First-principles data

When Ba-site As in tetragonal perovskite barium titanate is calculated with HSE06 (remark: the perfect host is probably unstable at 0 K; the host's gap is unsure), the (2+/1+) double donor level above the valence band is 0.69 eV and the (2+/1+) double donor level below the conduction band is 2.68 eV.